DFT results

We ran r²SCAN+rVV10 on IrWSe4 (space group Cm) and found that its mean Bader charge (Ir) is 0.14 e, its mean Bader charge (W) is 1.38 e and its mean Bader charge (Se) is -0.38 e.

We ran r²SCAN on Zn2Pt8Ge (space group C2/m) and found that its mean Bader charge (Pt) is -0.29 e, its mean Bader charge (Zn) is 0.74 e and its mean Bader charge (Ge) is 0.80 e.